Calculated properties

Within Boltzmann equation in PET-MAD, on a structure that the potential relaxed and DFT didn't, Al₅B₆CoO₁₈ [P3̄, trigonal] (temperature: 300) is found to have a MLIP-BTE ratio of four-phonon to total scattering for heat-conducting modes at T = 300 K of 2.0 %, a cutoff MFP giving half of the total lattice thermal conductivity at 300 K by the BTE with a machine-learned force field of 51.1 nm, a lattice contribution to the a-axis thermal conductivity at 300 K (MLFF + BTE) of 34.96 W/mK, a MLIP-based phonon thermal conductivity in the b direction at 300 K from Boltzmann transport theory of 34.96 W/mK and a c-axis lattice thermal conductivity at 300 K from the Boltzmann transport equation with a machine-learned potential of 30.50 W/mK. Ag₂AlIrO₄ (silver aluminum iridium oxide) [P2/c, monoclinic] (temperature: 300, grain: 50) was studied in Boltzmann equation in PET-MAD, on a structure that the potential relaxed and DFT didn't, where its MLIP-BTE ratio of four-phonon to total scattering for heat-conducting modes at T = 300 K equals 15.7 %, its cutoff MFP giving half of the total lattice thermal conductivity at 300 K by the BTE with a machine-learned force field equals 66.0 nm, its lattice contribution to the a-axis thermal conductivity at 300 K (MLFF + BTE) equals 18.58 W/mK, its MLIP-based phonon thermal conductivity in the b direction at 300 K from Boltzmann transport theory equals 15.52 W/mK, its c-axis lattice thermal conductivity at 300 K from the Boltzmann transport equation with a machine-learned potential equals 17.08 W/mK and its mean phonon thermal conductivity κph at 300 K and 50 nm grain size from the Boltzmann transport equation with a machine-learned interatomic potential equals 7.93 W/mK. Within Boltzmann equation in PET-OMat, on a structure that the potential relaxed and DFT didn't, CuPtO₂ (copper platinum oxide) [I4̄m2, tetragonal] (temperature: 300, grain: 50) is found to have a MLIP-BTE ratio of four-phonon to total scattering for heat-conducting modes at T = 300 K of 7.9 %, a cutoff MFP giving half of the total lattice thermal conductivity at 300 K by the BTE with a machine-learned force field of 203.4 nm, a lattice contribution to the a-axis thermal conductivity at 300 K (MLFF + BTE) of 10.73 W/mK, a MLIP-based phonon thermal conductivity in the b direction at 300 K from Boltzmann transport theory of 10.73 W/mK, a c-axis lattice thermal conductivity at 300 K from the Boltzmann transport equation with a machine-learned potential of 16.53 W/mK and a mean phonon thermal conductivity κph at 300 K and 50 nm grain size from the Boltzmann transport equation with a machine-learned interatomic potential of 4.07 W/mK. Li₈ZrW₆N₁₂ (lithium zirconium tungsten nitride) [P3̄1m, trigonal] (temperature: 300) was studied in Boltzmann equation in PET-MAD, on a structure that the potential relaxed and DFT didn't, where its MLIP-BTE ratio of four-phonon to total scattering for heat-conducting modes at T = 300 K equals 5.4 %, its cutoff MFP giving half of the total lattice thermal conductivity at 300 K by the BTE with a machine-learned force field equals 95.5 nm, its lattice contribution to the a-axis thermal conductivity at 300 K (MLFF + BTE) equals 45.88 W/mK, its MLIP-based phonon thermal conductivity in the b direction at 300 K from Boltzmann transport theory equals 45.88 W/mK and its c-axis lattice thermal conductivity at 300 K from the Boltzmann transport equation with a machine-learned potential equals 5.18 W/mK. Within Boltzmann equation in PET-OMat, on a structure that the potential relaxed and DFT didn't, CuFe7Au6O14 [R-3] (temperature: 300, grain: 50) is found to have a MLIP-BTE ratio of four-phonon to total scattering for heat-conducting modes at T = 300 K of 10.1 %, a cutoff MFP giving half of the total lattice thermal conductivity at 300 K by the BTE with a machine-learned force field of 123.8 nm, a lattice contribution to the a-axis thermal conductivity at 300 K (MLFF + BTE) of 12.14 W/mK, a MLIP-based phonon thermal conductivity in the b direction at 300 K from Boltzmann transport theory of 12.14 W/mK, a c-axis lattice thermal conductivity at 300 K from the Boltzmann transport equation with a machine-learned potential of 23.15 W/mK and a mean phonon thermal conductivity κph at 300 K and 50 nm grain size from the Boltzmann transport equation with a machine-learned interatomic potential of 6.43 W/mK. NaTl₆In₇S₁₄ (sodium thallium indium sulfide) [R3̄, rhombohedral] (temperature: 300) was studied in Boltzmann equation in PET-MAD, on a structure that the potential relaxed and DFT didn't, where its MLIP-BTE ratio of four-phonon to total scattering for heat-conducting modes at T = 300 K equals 12.6 %, its cutoff MFP giving half of the total lattice thermal conductivity at 300 K by the BTE with a machine-learned force field equals 4.0 nm, its lattice contribution to the a-axis thermal conductivity at 300 K (MLFF + BTE) equals 1.03 W/mK, its MLIP-based phonon thermal conductivity in the b direction at 300 K from Boltzmann transport theory equals 1.03 W/mK and its c-axis lattice thermal conductivity at 300 K from the Boltzmann transport equation with a machine-learned potential equals 0.71 W/mK. Within Boltzmann equation in PET-MAD, on a structure that the potential relaxed and DFT didn't, ZnAl4P4S [R3m] (temperature: 300, grain: 20) is found to have a MLIP-BTE ratio of four-phonon to total scattering for heat-conducting modes at T = 300 K of 8.4 %, a cutoff MFP giving half of the total lattice thermal conductivity at 300 K by the BTE with a machine-learned force field of 75.9 nm, a lattice contribution to the a-axis thermal conductivity at 300 K (MLFF + BTE) of 29.66 W/mK, a MLIP-based phonon thermal conductivity in the b direction at 300 K from Boltzmann transport theory of 29.66 W/mK, a c-axis lattice thermal conductivity at 300 K from the Boltzmann transport equation with a machine-learned potential of 15.35 W/mK and a mean phonon thermal conductivity κph at 300 K and 20 nm grain size from the Boltzmann transport equation with a machine-learned interatomic potential of 6.32 W/mK. Within Boltzmann equation in PET-MAD, on a structure that the potential relaxed and DFT didn't, AuGa₉HfPt₈Ta₈ [P3m1, trigonal] (temperature: 300) is found to have a MLIP-BTE ratio of four-phonon to total scattering for heat-conducting modes at T = 300 K of 3.9 %, a cutoff MFP giving half of the total lattice thermal conductivity at 300 K by the BTE with a machine-learned force field of 84.8 nm, a lattice contribution to the a-axis thermal conductivity at 300 K (MLFF + BTE) of 14.70 W/mK, a MLIP-based phonon thermal conductivity in the b direction at 300 K from Boltzmann transport theory of 14.70 W/mK and a c-axis lattice thermal conductivity at 300 K from the Boltzmann transport equation with a machine-learned potential of 10.63 W/mK. Co₄Cu₁₃Mg₆O₂₆Sb₃ [R3, rhombohedral] (temperature: 300, grain: 50) was studied in Boltzmann equation in PET-MAD, on a structure that the potential relaxed and DFT didn't, where its MLIP-BTE ratio of four-phonon to total scattering for heat-conducting modes at T = 300 K equals 9.0 %, its cutoff MFP giving half of the total lattice thermal conductivity at 300 K by the BTE with a machine-learned force field equals 139.1 nm, its lattice contribution to the a-axis thermal conductivity at 300 K (MLFF + BTE) equals 9.43 W/mK, its MLIP-based phonon thermal conductivity in the b direction at 300 K from Boltzmann transport theory equals 9.43 W/mK, its c-axis lattice thermal conductivity at 300 K from the Boltzmann transport equation with a machine-learned potential equals 15.19 W/mK and its mean phonon thermal conductivity κph at 300 K and 50 nm grain size from the Boltzmann transport equation with a machine-learned interatomic potential equals 4.35 W/mK. Within Boltzmann equation in PET-MAD, on a structure that the potential relaxed and DFT didn't, Mg₁₃HgSi₇ (magnesium mercury silicide) [R3, rhombohedral] (temperature: 300) is found to have a MLIP-BTE ratio of four-phonon to total scattering for heat-conducting modes at T = 300 K of 6.7 %, a cutoff MFP giving half of the total lattice thermal conductivity at 300 K by the BTE with a machine-learned force field of 4.5 nm, a lattice contribution to the a-axis thermal conductivity at 300 K (MLFF + BTE) of 1.78 W/mK, a MLIP-based phonon thermal conductivity in the b direction at 300 K from Boltzmann transport theory of 1.78 W/mK and a c-axis lattice thermal conductivity at 300 K from the Boltzmann transport equation with a machine-learned potential of 2.31 W/mK.